crystal; case; functional; remark; result
activated complex in the gas-phase protolytic reaction Ga(CH3)3 + (CH3)3CNH2 → Ga((CH3)3CNH)(CH3)2 + CH4; singlet reaction channel; ωB97X-D3(BJ); -; "imaginary frequency magnitude 1586 cm⁻¹; d(Ga–H) of the additional bond between the reactants 1.87 Å; Mayer bond order of the extra gallium–hydrogen bond connecting the two reactant fragments 0.15; total Hirshfeld charge of the reactant 1 fragment -0.02 e"
the transition state of the gas-phase insertion TiI4 + GeH2 → Ti(GeH2I)I3; singlet path, step 2 of 2; ωB97X-D3(BJ); -; "imaginary frequency magnitude 39 cm⁻¹; total Hirshfeld charge of the reactant 1 fragment -0.07 e"
TS of the protolysis VOCl3(g) + HI(g) → VOCl2I(g) + HCl(g); singlet reaction channel; ωB97X-D3(BJ); -; "imaginary frequency magnitude 668 cm⁻¹; total Hirshfeld charge of the reactant 1 fragment -0.14 e"
the transition state of the gas-phase protolysis SiBr2(NH2)2 + NH3 → SiBr(NH2)3 + HBr; singlet path; ωB97X-D3(BJ); -; "imaginary frequency magnitude 151 cm⁻¹; total Hirshfeld charge of the reactant 1 fragment -0.14 e"
the second transition state in the aqueous cleavage of the Si-N bond of Si(NH2)3-N(CH3)SiH3 (a cluster model of SiCN) by water; "3 further explicit waters, in pure water, associative path; at this point: H transfer"; B3LYP-D4/C-PCM; -; imaginary frequency magnitude 1009 cm⁻¹
transition state of the gas-phase silylation Cu(P(CH3)3)(acac) + Si2H6 → Cu(P(CH3)3)(SiH3) + SiH3OC(CH3)(CHC(CH3)(O)); "singlet path; acac: acetylacetonate"; ωB97X-D3(BJ); -; "imaginary frequency magnitude 172 cm⁻¹; d(Cu–Si) of the additional bond between the reactants 2.52 Å; Mayer bond order of the extra copper–silicon bond connecting the two reactant fragments 0.33; total Hirshfeld charge of the reactant 1 fragment 0.35 e"
transition state of the gas-phase abstraction Rh(EtCp)(CO)2 + H → Rh(cyclo[C(CH2CH2)CHCHCHCH])(CO)2 + H2; doublet pathway; ωB97X-D3(BJ); -; "imaginary frequency magnitude 1370 cm⁻¹; total Hirshfeld charge of the reactant 1 fragment 0.03 e; summed atomic spin populations Σρ_spin of the reactant 1 fragment 0.61"
transition state of the gas-phase insertion MoHCp(CO)3 + SiH2 → Mo(SiH3)Cp(CO)3; step 2 of 2 on the singlet surface; ωB97X-D3(BJ); -; "imaginary frequency magnitude 724 cm⁻¹; total Hirshfeld charge of the reactant 1 fragment 0.17 e"
transition state of the gas-phase oxidative addition Cu(hfac) + CH3CH2I → Cu(C2H5)(hfac)I; "singlet path; hfac: hexafluoroacetylacetonate"; ωB97X-D3(BJ); -; "imaginary frequency magnitude 159 cm⁻¹; total Hirshfeld charge of the reactant 1 fragment -0.06 e"
transition state of the gas-phase ligand exchange Ir(EtCp)(CO)2 + Al(CH3)3 → Ir(CH3)(CO)2 + Al(EtCp)(CH3)2; step 1 of 2 on the singlet surface; ωB97X-D3(BJ); -; "imaginary frequency magnitude 156 cm⁻¹; total Hirshfeld charge of the reactant 1 fragment 0.21 e"
transition state for gas-phase ligand exchange between Al(CH3)2Cl and SnCl4 to give Al(CH3)Cl2 and Sn(CH3)Cl3; singlet reaction channel; ωB97X-D3(BJ); -; "imaginary frequency magnitude 110 cm⁻¹; d(Cl–Sn) of the additional bond between the reactants 2.61 Å; Mayer bond order of the extra chlorine–tin bond connecting the two reactant fragments 0.47; total Hirshfeld charge of the reactant 1 fragment 0.10 e"
transition state for gas-phase ligand exchange between MoCl4 and GeH4 to give MoHCl3 and GeH3Cl; triplet PES; ωB97X-D3(BJ); -; "imaginary frequency magnitude 227 cm⁻¹; d(Mo–Ge) of the additional bond between the reactants 2.91 Å; Mayer bond order of the extra molybdenum–germanium bond connecting the two reactant fragments 0.32; total Hirshfeld charge of the reactant 1 fragment -0.14 e; summed atomic spin populations Σρ_spin of the reactant 1 fragment 1.96"
second transition state in the aqueous cleavage of the Sn-O bond of Sn(OH)3-OIn(OH)2(H2O) (a cluster model of an oxide of In, Ga, Zn or Sn, such as IGZO or ITO) by HF; "3 further explicit waters, etchant at 1 mol/L, a path on which the metal first binds the new group; at this point: Sn-O breaks"; B3LYP-D4/C-PCM; -; imaginary frequency magnitude 89 cm⁻¹
TS of the protolysis SiH(OCH3)3(g) + H2(g) → SiH2(OCH3)2(g) + CH3OH(g); singlet reaction channel; ωB97X-D3(BJ); -; "imaginary frequency magnitude 1141 cm⁻¹; d(Si–H) of the additional bond between the reactants 1.92 Å; Mayer bond order of the extra silicon–hydrogen bond connecting the two reactant fragments 0.15; total Hirshfeld charge of the reactant 1 fragment -0.01 e"
transition state of the gas-phase abstraction Mo((CH3)3CN)2(N(CH3)2)2 + CH3 → Mo(CH3C(CH2)(CH3)N)((CH3)3CN)(N(CH3)2)2 + CH4; doublet pathway; ωB97X-D3(BJ); -; "imaginary frequency magnitude 1850 cm⁻¹; total Hirshfeld charge of the reactant 1 fragment 0.03 e; summed atomic spin populations Σρ_spin of the reactant 1 fragment 0.52"
transition state of the gas-phase ligand exchange Ir(Me-amd)(CO)2 + Al(CH3)3 → Ir(CH3)(CO)2 + Al(Me-amd)(CH3)2; "singlet path, step 1 of 2; Me-amd: N,N'-dimethylacetamidinate"; ωB97X-D3(BJ); -; "imaginary frequency magnitude 94 cm⁻¹; total Hirshfeld charge of the reactant 1 fragment 0.19 e"
transition state of the gas-phase addition MoO2(acac)2 + NH3 → Mo(NH2O)(acac)2(OH); "singlet path, step 1 of 2; acac: acetylacetonate"; ωB97X-D3(BJ); -; "imaginary frequency magnitude 732 cm⁻¹; d(Mo–N) of the additional bond between the reactants 2.99 Å; Mayer bond order of the extra molybdenum–nitrogen bond connecting the two reactant fragments 0.15; d(O–N) of the additional bond between the reactants 1.62 Å; Mayer bond order of the extra oxygen–nitrogen bond connecting the two reactant fragments 0.66; total Hirshfeld charge of the reactant 1 fragment -0.45 e"
transition state of the gas-phase protolysis Nb(N(CH3)2)5 + H2O2 → Nb(N(CH3)2)4(OOH) + HN(CH3)2; singlet reaction channel; ωB97X-D3(BJ); -; "imaginary frequency magnitude 800 cm⁻¹; total Hirshfeld charge of the reactant 1 fragment 0.12 e"
transition state for the gas-phase abstraction reaction IrH(PF3)4 + NH2 → Ir(PF3)4 + NH3; doublet pathway; ωB97X-D3(BJ); -; "imaginary frequency magnitude 200 cm⁻¹; total Hirshfeld charge of the reactant 1 fragment 0.00 e; summed atomic spin populations Σρ_spin of the reactant 1 fragment 0.18"
the transition state of the gas-phase oxidative addition RhCl(CO)2 + GeH4 → RhH(GeH3)Cl(CO)2; singlet path, step 2 of 2; ωB97X-D3(BJ); -; "imaginary frequency magnitude 32 cm⁻¹; total Hirshfeld charge of the reactant 1 fragment -0.02 e"
transition state for gas-phase ligand exchange between HfF4 and SnCl4 to give HfClF3 and SnCl3F; step 1 of 2 on the singlet surface; ωB97X-D3(BJ); -; "imaginary frequency magnitude 27 cm⁻¹; total Hirshfeld charge of the reactant 1 fragment -0.08 e"
the transition state of the gas-phase reaction CoCp2 + Si(OCH3)(OSiH3)3 → Co(CH3O)Cp + Si(OSiH3)3(cyclo[CHCHCHCHCH]); "quartet path; second reactant: a molecular model of a methoxy group; surface modeled: silica"; ωB97X-D3(BJ); another of the model's groups binds in the highest saddle, which may lie too low; "imaginary frequency magnitude 130 cm⁻¹; d(Co–O) of the additional bond between the reactants 2.43 Å; Mayer bond order of the extra cobalt–oxygen bond connecting the two reactant fragments 0.16; d(C–Si) of the additional bond between the reactants 2.61 Å; Mayer bond order of the extra carbon–silicon bond connecting the two reactant fragments 0.25; total Hirshfeld charge of the reactant 1 fragment 0.06 e"
TS of the protolysis BCl2CH3(g) + HCl(g) → BCl3(g) + CH4(g); singlet reaction channel; ωB97X-D3(BJ); -; "imaginary frequency magnitude 1092 cm⁻¹; d(B–H) of the additional bond between the reactants 1.46 Å; Mayer bond order of the extra boron–hydrogen bond connecting the two reactant fragments 0.19; total Hirshfeld charge of the reactant 1 fragment -0.04 e"
first transition state for breaking the Ga-O bond between Ga(OH)2(H2O) and OGa(OH)2(H2O) (Ga2O3 cluster model) by HF2⁻ in the presence of NH4⁺ in water; "3 further explicit waters, etchant at 1 mol/L, its parts already together, a path on which the metal first binds the new group; at this point: Ga-F forms"; B3LYP-D4/C-PCM; -; imaginary frequency magnitude 75 cm⁻¹
transition state of the gas-phase protolysis Mo(CH2CHCH2)Cp(CO)2 + (CH3)3CNH2 → Mo((CH3)3CNH)Cp(CO)2 + CH3CHCH2; singlet reaction channel; ωB97X-D3(BJ); -; "imaginary frequency magnitude 1154 cm⁻¹; total Hirshfeld charge of the reactant 1 fragment 0.03 e"
the transition state of the gas-phase silylation Pt(MeCp)(CH3)3 + Si2Cl6 → Pt(SiCl3)(MeCp)(CH3)2 + SiCl3CH3; singlet path; ωB97X-D3(BJ); -; "imaginary frequency magnitude 47 cm⁻¹; d(H–Si) of the additional bond between the reactants 2.65 Å; Mayer bond order of the extra hydrogen–silicon bond connecting the two reactant fragments 0.13; total Hirshfeld charge of the reactant 1 fragment 0.62 e"
transition state for gas-phase ligand exchange between IrCl(CO)3 and SiH2Cl2 to give IrH(CO)3 and SiHCl3; step 1 of 2 on the singlet surface; ωB97X-D3(BJ); -; "imaginary frequency magnitude 71 cm⁻¹; d(Ir–Si) of the additional bond between the reactants 2.84 Å; Mayer bond order of the extra iridium–silicon bond connecting the two reactant fragments 0.14; total Hirshfeld charge of the reactant 1 fragment 0.00 e"
transition state of the gas-phase protolysis Ta((CH3)3CN)(N(CH3)2)3 + CH3OH → Ta((CH3)3CN)(N(CH3)2)2(CH3O) + HN(CH3)2; singlet reaction channel; ωB97X-D3(BJ); -; "imaginary frequency magnitude 555 cm⁻¹; total Hirshfeld charge of the reactant 1 fragment 0.04 e"
transition state of the gas-phase ligand exchange TaH3Cp2 + Zn(C2H5)2 → TaH2(C2H5)Cp2 + ZnH(C2H5); singlet reaction channel; ωB97X-D3(BJ); -; "imaginary frequency magnitude 64 cm⁻¹; d(Ta–Zn) of the additional bond between the reactants 2.68 Å; Mayer bond order of the extra tantalum–zinc bond connecting the two reactant fragments 0.31; d(H–Zn) of the additional bond between the reactants 1.75 Å; Mayer bond order of the extra hydrogen–zinc bond connecting the two reactant fragments 0.45; total Hirshfeld charge of the reactant 1 fragment 0.00 e"
transition state of the gas-phase abstraction Co(tmeda)Cl2 + OH → Co(CH3N(CH3)CH2CHN(CH3)CH3)Cl2 + H2O; "triplet path; tmeda: tetramethylethylenediamine"; ωB97X-D3(BJ); spin-contaminated; "imaginary frequency magnitude 1039 cm⁻¹; total Hirshfeld charge of the reactant 1 fragment 0.07 e; summed atomic spin populations Σρ_spin of the reactant 1 fragment 2.61"
transition state of the gas-phase insertion WH2Cp2 + SiF2 → WH(SiHF2)Cp2; singlet reaction channel; ωB97X-D3(BJ); -; "imaginary frequency magnitude 759 cm⁻¹; total Hirshfeld charge of the reactant 1 fragment 0.35 e; absolute net spin population of the first-reactant fragment 0.27"
transition state of the gas-phase reaction Ru(dmpd)2 + C6H5OH → Ru(OC6H5)(dmpd) + Hdmpd; "singlet path; second reactant: a molecular model of a phenolic hydroxyl; surface modeled: an oxidised carbon mask, or a resist; Hdmpd: 2,4-dimethyl-1,3-pentadiene, dmpd: 2,4-dimethylpentadienyl"; ωB97X-D3(BJ); -; "imaginary frequency magnitude 1377 cm⁻¹; total Hirshfeld charge of the reactant 1 fragment 0.10 e"